We ran HSE06//r²SCAN+rVV10 on the reaction H(surface) + HF(g) → F(surface) + H2(g) on Si(110), with one H on each top Si atom, after replacing 7.2 H per nm² by F (1.25 nm² cell) (remark: r2SCAN+rVV10 missed its lab check on metals) and found that its mean reaction energy (from zero up to this coverage) is -0.77 eV and its mean reaction energy (from 4.8 per nm² up to this coverage) is -0.69 eV.